Computed values

r2SCAN meta-GGA predicts that tetragonal KNi2S2 [I4/mmm] has a magnetic anisotropy field μ₀H_K calculated self-consistently with r²SCAN of 9.1 T, a magnetic hardness parameter κ (self-consistent r2SCAN) of 3.57, a theoretical limit of the maximum energy product (self-consistent r2SCAN) of 25 kJ/m³ and a μ_0M (r2SCAN) of 0.36 T.